Calculations on the elementary step *Al(CH3)2 + *RuCl2(CO)3 → *Al(CH3)2Cl + *RuCl(CO)3 on the Ru(0001) surface with harmonic transition-state theory on r²SCAN+rVV10//rev-vdW-DF2 (remark: the same calculation in rev-vdW-DF2 missed its lab check on barriers; a ligand is bound by another atom than usual; only an estimate, as no saddle converged) yield a log10 of the reverse rate constant in s⁻¹ at 300 °C, per site at unit coverages of 7.5.